{"compound": "tetragonal Sc2MoO6 (scandium molybdenum oxide)", "space_group": "P42/mnm, tetragonal", "system": "neutral scandium-on-molybdenum antisite, 36 atoms per supercell, pure elements as reference", "method": "HSE06 hybrid DFT", "remark": "doubtful: it includes the strain energy of another functional's geometry", "formation energy E_f [eV]": 3.6}
{"compound": "Pt7Ge", "space_group": "Fm-3m", "system": "neutral Pt vacancy (next to 2 Ge and 10 Pt), 32-atom cell, Ge-rich", "method": "vdW-DF-cx", "remark": "doubtful: it includes the strain energy of another functional's geometry", "formation energy E_f [eV]": 1.0}
{"compound": "rock-salt CrN", "space_group": "Fm-3m", "system": "Mg substituting for Cr, 1 in 16", "method": "r2SCAN meta-GGA", "remark": "not the ground state; doubtful", "net spin magnetic moment per cell [Bohr magnetons]": 43.46}
{"compound": "tetragonal ordered InAs0.5Sb0.5", "space_group": "I-42d, tetragonal", "system": "(1 1 0) slab, t_film = 6.7 Å", "method": "HSE06 hybrid DFT", "E_vac − E_VBM [eV]": 5.1}